* gas-phase reaction ZnCl(iPr-amd) → ZnCl + iPr-amd, iPr-amd: N,N'-diisopropylacetamidinato: a collision-limit estimate on ωB97M(2)//PBE0-D3(BJ) (remark: not checked against measurements) upper bound on log10(k∞/s⁻¹) at 200 °C -22.9, upper bound on log10(k∞/s⁻¹) at 300 °C -15.6, upper bound on log10(k∞/s⁻¹) at 400 °C -10.4